* wurtzite GaN (P6₃mc), interstitial Mo (Moᵢ), charge +4: DFT (r2SCAN) (remark: such values missed their lab check) initial-state ΔBE(N 1s) vs. defect-free crystal (single atom at r = 1.8 Å from defect center) 3.14 eV, initial-state N 1s BE shift vs. the perfect crystal (avg. of 2 atoms, 2.2 Å from defect center) 2.43 eV, initial-state N 1s BE shift vs. the perfect crystal (avg. of 2 atoms, 2.3 Å from defect center) 2.30 eV, initial-state ΔBE(N 1s) vs. defect-free crystal (single atom at r = 2.9 Å from defect center) 1.79 eV, initial-state ΔBE(N 1s) vs. defect-free crystal (single atom at r = 3.6 Å from defect center) 1.45 eV
* h-BN (P63/mmc), Mg on B's site next to a vacancy of N, at the measured lattice, charge -2: DFT (r2SCAN) (remark: such values missed their lab check) initial-state N 1s BE shift vs. the perfect crystal (avg. of 2 atoms, 2.2 Å from defect center) -3.91 eV, initial-state N 1s BE shift vs. the perfect crystal (avg. of 2 atoms, 2.5 Å from defect center) -1.67 eV, initial-state ΔBE(N 1s) vs. defect-free crystal (single atom at r = 2.9 Å from defect center) -0.65 eV, initial-state N 1s BE shift vs. the perfect crystal (avg. of 2 atoms, 3.0 Å from defect center) -2.04 eV